DFT results

Calculations on Hf₃ZnAl₃ (C2/m, No. 12) with r2SCAN meta-GGA yield an unscreened Drude plasma energy of 4.51 eV, a lowest unscreened intraband plasma energy over electric-field directions of 2.89 eV, a lowest-energy plasmon of 16.63 eV, a solar absorptance αs (opaque) of 45 %, a light transmittance τv of a 10 nm layer of 26 % and a bandwidth of hyperbolic dispersion of 0.00 eV.

Calculations on SmMn7O12 (Im-3) with r2SCAN+U yield an unscreened Drude plasma energy of 2.53 eV, a solar absorptance αs (opaque) of 68 %, a light transmittance τv of a 10 nm layer of 83 % and an absorptive part ε2 of the interband dielectric function averaged from 800 to 2500 nm of 9.5.

With r2SCAN meta-GGA, we obtain for La₅Rh₂Ge₅ (C2/m, No. 12) an unscreened Drude plasma energy of 2.30 eV, a lowest unscreened intraband plasma energy over electric-field directions of 1.67 eV, a lowest-energy plasmon of 13.71 eV, a solar absorptance αs (opaque) of 47 %, a light transmittance τv of a 10 nm layer of 29 % and a bandwidth of hyperbolic dispersion of 0.00 eV.

With r2SCAN meta-GGA, we obtain for VRuGe (P-3m1) an unscreened Drude plasma energy of 3.68 eV, a lowest unscreened intraband plasma energy over electric-field directions of 3.59 eV, a lowest-energy plasmon of 21.65 eV, a solar absorptance αs (opaque) of 45 %, a light transmittance τv of a 10 nm layer of 18 % and a bandwidth of hyperbolic dispersion of 0.00 eV.